{"compound": "a free-standing (101) film of 8 cation layers cut from polar orthorhombic (Pca21) HfO2", "system": "polar axis c, with 4 H2O taken up on each face per 36 Å² cell", "method": "r2SCAN+rVV10", "remark": "not checked against measurements; it may have no barrier to the lower form; only metastable", "deviation of the cation interplanar spacing d_6,7 from its bulk value (planes indexed from the surface with positive polarization charge) [%]": 1.1}